Computed values

With PBE, we obtain for a neutral N-on-As antisite in Ga3AlN3As (P3m1) (32-atom cell, from the pure elements) a formation energy of -1.35 eV. Calculations on a neutral W antisite on the Mo site in ordered W0.5Mo0.5Si2 (C2/m) (36-atom supercell, elemental reference states) with PET-OMAD-S (machine-learned potential) yield a formation energy of 0.46 eV. Calculations on a neutral interstitial Cu atom in ordered LuTa0.5Nb0.5O4 (P2) (24-atom supercell, elemental reference states) with LAK (remark: doubtful: it includes the strain energy of another functional's geometry) yield a formation energy of 4.21 eV. Calculations on a neutral interstitial O atom in Mg2Sr (P6_3/mmc) (supercell size: 36 atoms, chemical potential limit: Mg-rich) with MACE-MPA-0 (machine-learned potential) yield a formation energy of -4.72 eV. Calculations on a neutral Cu vacancy (10-fold site) in Ir2AgCu2Al5 (Cm) (30-atom cell, from the pure elements) with PBE yield a formation energy of 1.11 eV. With LAK, we obtain for a neutral Cd antisite on the Au site in CdAuLi2 (Fm-3m) (32-atom supercell, elemental reference states) a formation energy of 0.87 eV. With r2SCAN, we obtain for a neutral Si vacancy (site 8 of 8) in GeSi2 (P3m1) (36-atom cell, Ge-rich) (remark: doubtful: it includes the strain energy of another functional's geometry) a formation energy of 3.68 eV. Calculations on a neutral O interstitial in ordered Ge0.25Si0.75O2 (C2) (24-atom supercell, elemental reference states) with PBE (remark: doubtful: it includes the strain energy of another functional's geometry) yield a formation energy of 1.86 eV. With PBE, we obtain for a neutral W vacancy (site 2 of 2) in W3MoSi8 (P2/m) (24-atom cell, from the pure elements) (remark: doubtful: it includes the strain energy of another functional's geometry) a formation energy of 3.02 eV. With PBEsol+D3(BJ), we obtain for a neutral vacant Al site (6-fold site) in theta-aluminum(III) oxide (supercell size: 30 atoms, chemical potential limit: Al-rich) (remark: doubtful: it includes the strain energy of another functional's geometry) a formation energy of 12.81 eV. Calculations on a neutral Si antisite on the Cu site in stannite-type HgCu2SiTe4 (32-atom supercell, elemental reference states) with AM05 (remark: doubtful: it includes the strain energy of another functional's geometry) yield a formation energy of 2.02 eV. With MACE-MPA-0+D3(BJ) (machine-learned potential), we obtain for a neutral vacant Se site in ordered W0.5Mo0.5SSe (P-6m2) (24-atom supercell, elemental reference states) a formation energy of 2.60 eV. With r2SCAN, we obtain for a neutral Sn antisite on the Si site in SnSi2Ge3 (I-4m2) (in-plane strain: +1% biaxial, plane: (001), cell size: 54 atoms, μi = μi(pure element)) a formation energy of 0.07 eV. With PBE, we obtain for a neutral vacant S site in PbTaS2 (P6_3/mmc) (32-atom supercell, elemental reference states) (remark: doubtful: it includes the strain energy of another functional's geometry) a formation energy of 2.97 eV. Calculations on a neutral O vacancy (site 3 of 3) in In2O3 (R3m) (35-atom cell, O-rich) with SCAN (remark: doubtful: it includes the strain energy of another functional's geometry) yield a formation energy of 3.97 eV. Calculations on a neutral vacant Ga site in CuAu-ordered Ga0.5Al0.5As (P-4m2) (32-atom supercell, elemental reference states) with PBE yield a formation energy of 3.60 eV.